Formula; Space group; Case; Method; Remark; Result
RhNiCo₂Ru₂; Pmm2; -; PBEsol+DMFT; -; calculated energy gap 0.00 eV
Cu₂Pd₃ (001) surface; P4/mmm; 9.0 Å thick; DFT (PBEsol); doubtful; density of states within about 0.2 eV of the Fermi energy 1.275 states/eV per atom